[r²SCAN] Y3Ru4Ga4 (space group Immm): DOS at the Fermi level = 0.57 per eV per atom
[r²SCAN] Y5Mg2Ni2 (space group Cmce): lightness in the CIE L*a*b* color space = 80, CIELAB a* = -1, CIE 1976 b* coordinate = 4, C* value in CIELAB color space = 5
[r2SCAN+rVV10] RbPuVS4 (space group P21/m): d_NN(V–S) = 2.16 Å, d_NN(Pu–S) = 2.81 Å, d_NN(Rb–S) = 3.26 Å
[r²SCAN] Ti3NiPt2GaAl2 (space group Amm2): PDOS(E_F) of titanium 3d orbitals per eV per atom of Ti = 0.42, PDOS(E_F) of nickel 3d orbitals per eV per atom of Ni = 0.18, PDOS(E_F) of platinum 5d orbitals per eV per atom of Pt = 0.20, PDOS(E_F) of gallium 4s orbitals per eV per atom of Ga = 0.021, PDOS(E_F) of gallium 4p orbitals per eV per atom of Ga = 0.067, PDOS(E_F) of aluminum 3p orbitals per eV per atom of Al = 0.062
[r²SCAN] Y3Ag2Ga9 (space group Immm): resistivity × MFP, worst axis = 20.5 ×10⁻¹⁶ Ω m²
[r²SCAN] K5PaF9 (space group Cmc21): total magnetic moment per atom = 0.07 μB/atom
[r2SCAN+U+rVV10] MnScBr6 (space group C2/m): site-resolved magnetic moment (Mn) = 4.08 μB, site-resolved magnetic moment (Sc) = 0.03 μB
[r²SCAN] ScIrZn2 (space group I4/mmm): magnitude of e²qQ/h at the Zn site = 14.4 MHz, max. NQR freq. (Zn) = 4.33 MHz
[r²SCAN] Sc2NiPt (space group Fm-3m): density of states at the Fermi level with spin-orbit coupling = 0.60 per eV per atom, cohesive energy per atom with spin-orbit coupling (SOC) = 5.33 eV atom⁻¹
[r²SCAN] Ti7P2S2 (space group Imm2): average Bader volume per Ti atom = 11.6 Å3, average Bader volume per P atom = 21.0 Å3, average Bader volume per S atom = 19.1 Å3
[r2SCAN+rVV10] RbPbBiBr6 (space group P-31c): electron band mass = 0.73 m₀
[HSE] KCeCl5 (space group C2/c): calculated direct band gap = 2.90 eV, bandgap calculated with spin–orbit coupling (SOC) = 2.74 eV, calculated lowest direct bandgap including spin-orbit interaction = 2.74 eV